Simulation summary

r2SCAN+U, with Eu³⁺ and U = 5 eV predicts that Eu2O2S (P-3m1) (U: 5, valence: 3) has a position of the highest filled 4f level by r2SCAN+U of -4.6 eV and a position of the lowest empty 4f level by r2SCAN+U of 1.2 eV.
r2SCAN+U, with Eu²⁺ and U = 5 eV gives cubic LiEuH3 (Pm-3m) (U: 5, valence: 2) a position of the highest filled 4f level by r2SCAN+U of -1.4 eV and a position of the lowest empty 4f level by r2SCAN+U of 8.8 eV.
r2SCAN+U, with Eu³⁺ and U = 5 eV predicts that orthorhombic EuBO3 (Pnma) (U: 5, valence: 3) has a position of the highest filled 4f level by r2SCAN+U of -4.1 eV and a position of the lowest empty 4f level by r2SCAN+U of 1.5 eV.
r2SCAN+U, with Gd³⁺ and U = 5 eV predicts that Cs2GdInO4 (P21) (U: 5, valence: 3) has a position of the highest filled 4f level by r2SCAN+U of -4.4 eV and a position of the lowest empty 4f level by r2SCAN+U of 7.4 eV.
r2SCAN+U, with Eu²⁺ and U = 5 eV gives Eu2WO2N2 (I4/mmm) (U: 5, valence: 2) a position of the highest filled 4f level by r2SCAN+U of -0.6 eV and a position of the lowest empty 4f level by r2SCAN+U of 9.8 eV.
r2SCAN+U, with Yb²⁺ and U = 5 eV gives cubic perovskite CsYbF3 (U: 5, valence: 2) a position of the highest filled 4f level by r2SCAN+U of 5.9 eV.
r2SCAN+U, with Eu³⁺ and U = 5 eV predicts that rhombohedral Ba2EuBiO6 (R-3) (U: 5, valence: 3) has a position of the highest filled 4f level by r2SCAN+U of -3.0 eV and a position of the lowest empty 4f level by r2SCAN+U of 2.7 eV.
r2SCAN+U, with Eu²⁺ and U = 5 eV gives trigonal EuZn2Sb2 (P-3m1) (U: 5, valence: 2) a position of the highest filled 4f level by r2SCAN+U of -1.8 eV and a position of the lowest empty 4f level by r2SCAN+U of 8.7 eV.
r2SCAN+U, with Eu³⁺ and U = 5 eV gives rhombohedral Eu2ZnTiO6 (R3) (U: 5, valence: 3) a position of the highest filled 4f level by r2SCAN+U of -4.0 eV and a position of the lowest empty 4f level by r2SCAN+U of 1.8 eV.
r2SCAN+U, with Eu²⁺ and U = 5 eV gives orthorhombic Eu2CoRhN2 (Pmmm) (U: 5, valence: 2) a position of the highest filled 4f level by r2SCAN+U of -0.7 eV and a position of the lowest empty 4f level by r2SCAN+U of 9.3 eV.
r2SCAN+U, with Eu³⁺ and U = 5 eV predicts that monoclinic EuTiO3(OH) (C2/m) (U: 5, valence: 3) has a position of the highest filled 4f level by r2SCAN+U of -3.1 eV and a position of the lowest empty 4f level by r2SCAN+U of 2.5 eV.
r2SCAN+U, with Sm³⁺ and U = 9 eV predicts that SmBiTe (P4/nmm) (U: 9, valence: 3) has a position of the highest filled 4f level by r2SCAN+U of -8.7 eV and a position of the lowest empty 4f level by r2SCAN+U of 1.4 eV.